Computed values

At the PBEsol level, Ta3Mo3Ga2C4 (P3m1) shows an E_form of -0.43 eV atom⁻¹.

According to PBEsol, ZrSiC2 (P3m1) (-2% biaxial strain in the (0001) plane) (remark: without LO-TO splitting) has a highest-frequency Γ mode without LO–TO splitting of 858 cm⁻¹.

At the HSE06@PBE level, ordered MoSe1.25S0.75 (Cm) (+0.5% uniaxial strain along [010]) shows a calculated electronic band gap of 1.32 eV.

At the PBEsol level, orthorhombic perovskite SrZrO3 (Pnma) (+1.5% biaxial strain in the (001) plane) shows a d_max from O to its first coordination shell of 2.116 Å and a perpendicular strain ε⊥ along the (001) normal of -1.234 %.